Simulation summary

Task: estimate the PBEsol result for Pd₃PtP in C2/m.
Answer: ΔH_f -0.40 eV/atom

Q: What does WC give for Mn2Ru3Pt2Ni3 in P4/mmm (remark: doubtful: it includes the strain energy of another functional's geometry)?
A: The ΔH_f is 0.06 eV/atom.

Task: estimate the r2SCAN+rVV10 result for PdFeS₂ in P6̄m2.
Answer: ΔH_f -0.33 eV/atom

Task: estimate the PBEsol result for cubic Mn₇LaO₁₂.
Answer: ΔH_f -1.96 eV/atom